Calculated properties

PBEsol run on SnSi3O8 (space group Cmmm, no. 65) finished: low-frequency dielectric constant = 13.8
r2SCAN+rVV10 run on GeSb2SeTe3, 2D slab, uniaxial strain of +2% parallel to the shortest primitive vector (remark: doubtful) finished: CBM depth below vacuum = 5.36 eV
revPBE run on PdNi3Ge4 (space group Pm, no. 6), -1.6% uniaxial deformation along [100] finished: volume = 14.8 A^3/atom
PBEsol run on copper dialuminide (space group I4/mmm, no. 139) finished: density = 4.555 g cm⁻³, average nearest-neighbour interatomic distance = 2.608 Å, a = 2.751 Å, length of lattice vector c = 11.32 Å, average distance from the Cu site to its 14 nearest neighbors = 2.832 Å [experiment: a = 4.04, c = 5.8 Å (θ', tetragonal, precipitate in Al-Li alloys); CuAl2 (θ, tetragonal, I4/mcm): density 4.34 g/cm³]
PBEsol run on defect chalcopyrite zinc thiogallate (space group I-4, no. 82) finished: low-frequency dielectric constant = 9.3
PBEsol run on Ac2ZnGe (space group Fm-3m, no. 225) finished: density of electronic states g(E) within roughly 0.2 eV on either side of the Fermi level = 0.877 states/eV per atom, mean Fermi speed = 3.750 10⁵ m/s, G_VRH = 22.24 GPa, Hill Young's modulus EH = 58.36 GPa, elastic stiffness constant C11 = 74.22 GPa, elastic stiffness constant C12 = 40.59 GPa
PBE0@PBE run on Li5AgO2S (space group P4/mmm, no. 123) finished: calculated band gap = 4.30 eV
PBEsol0 run on MgTiO3 (space group P4mm) finished: calculated band gap = 5.45 eV [experiment: MgTiO3 (geikielite, R-3): band gap 3.7 eV]